{"compound": "O vacancy with extra H near the As-terminated In0.5Ga0.5As(001)/Al2O3 interface", "system": "1.0 Å into the amorphous Al2O3 from interface 1, the upper As-terminated (001) face of In0.5Ga0.5As against Al2O3", "method": "r2SCAN", "remark": "one site in one model; one charge is only metastable; the glass itself may hold the carrier; the same calculation in HSE06 missed its lab check", "thermodynamic charge transition level ε(+1/0) referenced to the In0.5Ga0.5As valence band maximum [eV]": 0.68, "thermodynamic charge transition level ε(+1/-1) referenced to the In0.5Ga0.5As valence band maximum [eV]": 0.31, "thermodynamic charge transition level ε(0/-1) referenced to the In0.5Ga0.5As valence band maximum [eV]": -0.05}